Calculated properties

We ran HSE06 + one-dimensional multiphonon theory on As replacing O in c-In2O3 (total spin moment of 1 μB in the +2 charge state and 0 μB in the +1 charge state) (remark: it has rearranged away from the named sites; one charge is never the lowest (negative U); the host also self-traps holes; the repulsion is overstated; such values missed their lab check badly, and real capture can be far faster) and found that its hole trapping cross-section at 300 K, direct multiphonon mechanism, trap charge +1 before capture is 4.8e-24 cm², its hole trapping cross-section at 450 K, direct multiphonon mechanism, trap charge +1 before capture is 8.4e-23 cm², its hole capture coefficient Cp at 300 K by direct multiphonon capture, initial charge state +1 is 2.5e-17 cm³/s and its apparent activation energy Eσ for hole capture at charge +1, from the cross-section near 300 K is 0.19 eV.
We ran r²SCAN + one-dimensional multiphonon theory with HSE06 coupling on Ca replacing Ga complexed with Cd replacing Ga in GaN (total spin moment of 1 μB in the +1 charge state and 0 μB in the 0 charge state) (remark: the spin is unsure; may be a broken-symmetry spin state; one charge would lose its carrier to a band; depends on the cell's size; such values missed their lab check badly, and real capture can be far faster) and found that its hole trapping cross-section at 300 K, direct multiphonon mechanism, trap charge 0 before capture is 5.5e-17 cm².
We ran r²SCAN + one-dimensional multiphonon theory with HSE06 coupling on Ag replacing In in InP (total spin moment of 2 μB in the 0 charge state and 1 μB in the -1 charge state) (remark: from an extrapolated curve; other routes probably dominate; such values missed their lab check badly, and real capture can be far faster) and found that its hole trapping cross-section at 300 K, direct multiphonon mechanism, trap charge -1 before capture is 1.1e-14 cm².
We ran HSE06 + one-dimensional multiphonon theory on Nb replacing Cd in CdTe (total spin moment of 1 μB in the +2 charge state and 2 μB in the +1 charge state) (remark: other routes probably dominate; depends on where the coupling is taken; such values missed their lab check badly, and real capture can be far faster) and found that its hole trapping cross-section at 300 K, direct multiphonon mechanism, trap charge +1 before capture is 1.6e-22 cm², its hole trapping cross-section at 150 K, direct multiphonon mechanism, trap charge +1 before capture is 4.2e-23 cm², its hole trapping cross-section at 450 K, direct multiphonon mechanism, trap charge +1 before capture is 2.6e-22 cm², its hole capture coefficient Cp at 300 K by direct multiphonon capture, initial charge state +1 is 2.2e-15 cm³/s and its apparent activation energy Eσ for hole capture at charge +1, from the cross-section near 300 K is 0.04 eV.
We ran DD-r²SCAN + one-dimensional multiphonon theory with HSE06 coupling on Mg replacing Ti in rutile TiO2 (total spin moment of 1 μB in the -1 charge state and 0 μB in the -2 charge state) (remark: one charge is never the lowest (negative U); depends on the cell's size; other routes probably dominate; such values missed their lab check badly, and real capture can be far faster) and found that its electron trapping cross-section at 300 K, direct multiphonon mechanism, trap charge -1 before capture is 1.4e-23 cm².
We ran DD-r²SCAN + one-dimensional multiphonon theory with HSE06 coupling on Cd replacing Ge in rutile GeO2 (total spin moment of 2 μB in the 0 charge state and 1 μB in the -1 charge state) (remark: other routes probably dominate; such values missed their lab check badly, and real capture can be far faster) and found that its hole trapping cross-section at 300 K, direct multiphonon mechanism, trap charge -1 before capture is 3.3e-22 cm².
We ran HSE06 + one-dimensional multiphonon theory on C on O's site next to interstitial H in HfZrO4 (space group Pc) (on the O site with 2 Hf + 1 Zr neighbours at a mean 2.11 Å, net spin 1 μB at charge 0 and 0 μB at charge -1, in a metastable form at charge -1) (remark: one charge is never the lowest (negative U); depends on where the coupling is taken; such values missed their lab check badly, and real capture can be far faster) and found that its electron trapping cross-section at 300 K, direct multiphonon mechanism, trap charge 0 before capture is 4.6e-22 cm², its electron trapping cross-section at 150 K, direct multiphonon mechanism, trap charge 0 before capture is 7.2e-23 cm², its electron trapping cross-section at 450 K, direct multiphonon mechanism, trap charge 0 before capture is 3.9e-21 cm², its electron capture coefficient Cn at 300 K by direct multiphonon capture, initial charge state 0 is 4e-15 cm³/s and its activation energy of the electron capture cross-section near 300 K, charge state 0 is 0.11 eV.
We ran HSE06 + one-dimensional multiphonon theory on a N interstitial defect in monoclinic ZrO2 (total spin moment of 1 μB in the +2 charge state and 0 μB in the +1 charge state) (remark: the host also self-traps holes; from an extrapolated curve; depends on where the coupling is taken; such values missed their lab check badly, and real capture can be far faster) and found that its hole trapping cross-section at 300 K, direct multiphonon mechanism, trap charge +1 before capture is 2.2e-16 cm², its hole trapping cross-section at 150 K, direct multiphonon mechanism, trap charge +1 before capture is 3.8e-17 cm², its hole trapping cross-section at 450 K, direct multiphonon mechanism, trap charge +1 before capture is 5e-16 cm², its hole capture coefficient Cp at 300 K by direct multiphonon capture, initial charge state +1 is 1.4e-09 cm³/s and its apparent activation energy Eσ for hole capture at charge +1, from the cross-section near 300 K is 0.06 eV.
When Cl on S's site in 2H-WS2 (space group P63/mmc) (net spin 0 μB at charge +1 and 1 μB at charge 0) is calculated with r²SCAN + one-dimensional multiphonon theory with HSE06 coupling (remark: from an extrapolated curve; near or past the s-wave limit, so it only shows fast capture; such values missed their lab check badly, and real capture can be far faster), the electron trapping cross-section at 300 K, direct multiphonon mechanism, trap charge +1 before capture is 1.8e-13 cm².
We ran HISS + one-dimensional multiphonon theory with HSE06 coupling on Al on Hf's site in HfO2 (space group Pca21) (net spin 2 μB at charge +1 and 1 μB at charge 0) (remark: the same atoms are lower as another defect; near or past the s-wave limit, so it only shows fast capture; such values missed their lab check badly, and real capture can be far faster) and found that its hole trapping cross-section at 300 K, direct multiphonon mechanism, trap charge 0 before capture is 1.5e-14 cm².
When interstitial C in zinc-blende GaAs (space group F-43m) (net spin 2 μB at charge 0 and 1 μB at charge -1) is calculated with DD-r²SCAN + one-dimensional multiphonon theory with HSE06 coupling (remark: the spin is unsure; one vibration describes it poorly; such values missed their lab check badly, and real capture can be far faster), the electron trapping cross-section at 300 K, direct multiphonon mechanism, trap charge 0 before capture is 7.8e-17 cm².
We ran r²SCAN + one-dimensional multiphonon theory with HSE06 coupling on Bi replacing Al in rhombohedral LaAlO3 (total spin moment of 0 μB in the +2 charge state and 1 μB in the +1 charge state) (remark: one charge is never the lowest (negative U); from an extrapolated curve; other routes probably dominate; such values missed their lab check badly, and real capture can be far faster) and found that its electron trapping cross-section at 300 K, direct multiphonon mechanism, trap charge +2 before capture is 4.5e-19 cm².
We ran HSE06 + one-dimensional multiphonon theory on Mo replacing Sn in tetragonal rutile SnO2 (total spin moment of 1 μB in the +1 charge state and 2 μB in the 0 charge state) (remark: other routes probably dominate; such values missed their lab check badly, and real capture can be far faster) and found that its electron trapping cross-section at 300 K, direct multiphonon mechanism, trap charge +1 before capture is 5.8e-22 cm², its electron trapping cross-section at 150 K, direct multiphonon mechanism, trap charge +1 before capture is 5.6e-22 cm², its electron trapping cross-section at 450 K, direct multiphonon mechanism, trap charge +1 before capture is 7.6e-22 cm², its electron capture coefficient Cn at 300 K by direct multiphonon capture, initial charge state +1 is 1.4e-14 cm³/s and its activation energy of the electron capture cross-section near 300 K, charge state +1 is 0.02 eV.
We ran HISS + one-dimensional multiphonon theory with HSE06 coupling on Ag on Mg's site in MgO (space group Fm-3m) (net spin 2 μB at charge +1 and 1 μB at charge 0) (remark: other routes probably dominate; depends on where the coupling is taken; such values missed their lab check badly, and real capture can be far faster) and found that its hole trapping cross-section at 300 K, direct multiphonon mechanism, trap charge 0 before capture is 3.2e-20 cm².
When Co replacing Ga in beta-Ga2O3 (Ga site in a shell of 6 O, mean radius 2.00 Å, charge states 0 and -1 with net moments of 0 μB and 1 μB respectively, the -1 state being metastable) is calculated with HSE06 + one-dimensional multiphonon theory (remark: the spin is unsure; a lower electronic state was found; a real capture probably passes through an excited state; other routes probably dominate; depends on where the coupling is taken; such values missed their lab check badly, and real capture can be far faster), the electron trapping cross-section at 300 K, direct multiphonon mechanism, trap charge 0 before capture is 1.7e-18 cm², the electron trapping cross-section at 150 K, direct multiphonon mechanism, trap charge 0 before capture is 2.1e-18 cm², the electron trapping cross-section at 450 K, direct multiphonon mechanism, trap charge 0 before capture is 1.5e-18 cm², the electron capture coefficient Cn at 300 K by direct multiphonon capture, initial charge state 0 is 3.8e-11 cm³/s and the activation energy of the electron capture cross-section near 300 K, charge state 0 is -0.01 eV.
When Li replacing Zn complexed with Li replacing Zn in InGaZnO4 (space group P2/m) (ordered-cation model, N↑ − N↓ equivalent to 1 μB at q = +1 and 0 μB at q = 0) is calculated with DD-r²SCAN + one-dimensional multiphonon theory with HSE06 coupling (remark: from an extrapolated curve; such values missed their lab check badly, and real capture can be far faster), the hole trapping cross-section at 300 K, direct multiphonon mechanism, trap charge 0 before capture is 8.1e-16 cm².
We ran HISS + one-dimensional multiphonon theory with HSE06 coupling on Mg replacing Si complexed with Ti replacing Si in β-Si3N4 (total spin moment of 0 μB in the 0 charge state and 1 μB in the -1 charge state, with a metastable structure in the -1 charge state) (remark: one vibration describes it poorly; the carrier changes its orbital on the way; other routes probably dominate; such values missed their lab check badly, and real capture can be far faster) and found that its hole trapping cross-section at 300 K, direct multiphonon mechanism, trap charge -1 before capture is 1.3e-17 cm².
We ran HISS + one-dimensional multiphonon theory with HSE06 coupling on S replacing O complexed with Zr replacing Si in low quartz (SiO2) (total spin moment of 1 μB in the +1 charge state and 0 μB in the 0 charge state) (remark: it has rearranged away from the named sites; one vibration describes it poorly; depends on where the coupling is taken; such values missed their lab check badly, and real capture can be far faster) and found that its hole trapping cross-section at 300 K, direct multiphonon mechanism, trap charge 0 before capture is 1.5e-19 cm².
When Si on C's site next to interstitial F in 4H-SiC (space group P63mc) (on the quasi-cubic site of C, net spin 0 μB at charge +3 and 1 μB at charge +2) is calculated with HISS + one-dimensional multiphonon theory with HSE06 coupling (remark: one charge is never the lowest (negative U); the repulsion is overstated; such values missed their lab check badly, and real capture can be far faster), the hole trapping cross-section at 300 K, direct multiphonon mechanism, trap charge +2 before capture is 4.5e-21 cm².
When Pb on Al's site in α-Al2O3 (space group R-3c) (net spin 0 μB at charge +1 and 1 μB at charge 0) is calculated with HSE06 + one-dimensional multiphonon theory (remark: other routes probably dominate; such values missed their lab check badly, and real capture can be far faster), the electron trapping cross-section at 300 K, direct multiphonon mechanism, trap charge +1 before capture is 1.1e-20 cm², the electron trapping cross-section at 150 K, direct multiphonon mechanism, trap charge +1 before capture is 1.8e-21 cm², the electron trapping cross-section at 450 K, direct multiphonon mechanism, trap charge +1 before capture is 1e-19 cm², the electron capture coefficient Cn at 300 K by direct multiphonon capture, initial charge state +1 is 2.2e-13 cm³/s and the activation energy of the electron capture cross-section near 300 K, charge state +1 is 0.12 eV.
We ran r²SCAN + one-dimensional multiphonon theory with HSE06 coupling on Al on N's site in wurtzite AlN (space group P63mc) (net spin 1 μB at charge +3 and 0 μB at charge +2, in a metastable form at charge +2) (remark: one charge is never the lowest (negative U); other routes probably dominate; such values missed their lab check badly, and real capture can be far faster) and found that its electron trapping cross-section at 300 K, direct multiphonon mechanism, trap charge +3 before capture is 4e-23 cm².
When N replacing O in hafnon (HfSiO4) (total spin moment of 0 μB in the +1 charge state and 1 μB in the 0 charge state) is calculated with HSE06 + one-dimensional multiphonon theory (remark: one charge is never the lowest (negative U); the same atoms are lower as another defect; the spin is unsure; a lower electronic state was found; the carrier changes its orbital on the way; one vibration describes it poorly; other routes probably dominate; such values missed their lab check badly, and real capture can be far faster), the hole trapping cross-section at 300 K, direct multiphonon mechanism, trap charge 0 before capture is 1.5e-20 cm², the hole trapping cross-section at 150 K, direct multiphonon mechanism, trap charge 0 before capture is 4.1e-24 cm², the hole trapping cross-section at 450 K, direct multiphonon mechanism, trap charge 0 before capture is 2.7e-19 cm², the hole capture coefficient Cp at 300 K by direct multiphonon capture, initial charge state 0 is 9.1e-14 cm³/s and the apparent activation energy Eσ for hole capture at charge 0, from the cross-section near 300 K is 0.23 eV.
When substitutional C complexed with a F interstitial defect in Si (total spin moment of 1 μB in the 0 charge state and 0 μB in the -1 charge state, with a metastable structure in the -1 charge state) is calculated with HSE06 + one-dimensional multiphonon theory (remark: one charge is never the lowest (negative U); one charge would lose its carrier to a band; such values missed their lab check badly, and real capture can be far faster), the electron trapping cross-section at 300 K, direct multiphonon mechanism, trap charge 0 before capture is 2.2e-16 cm², the electron trapping cross-section at 150 K, direct multiphonon mechanism, trap charge 0 before capture is 9.7e-18 cm², the electron trapping cross-section at 450 K, direct multiphonon mechanism, trap charge 0 before capture is 5.7e-16 cm², the electron capture coefficient Cn at 300 K by direct multiphonon capture, initial charge state 0 is 4.5e-09 cm³/s and the activation energy of the electron capture cross-section near 300 K, charge state 0 is 0.08 eV.
When Pd replacing Ti in tetragonal SrTiO3 (total spin moment of 1 μB in the -1 charge state and 2 μB in the -2 charge state) is calculated with r²SCAN + one-dimensional multiphonon theory with HSE06 coupling (remark: depends on the cell's size; may include a distortion of the host itself; such values missed their lab check badly, and real capture can be far faster), the electron trapping cross-section at 300 K, direct multiphonon mechanism, trap charge -1 before capture is 4.8e-17 cm².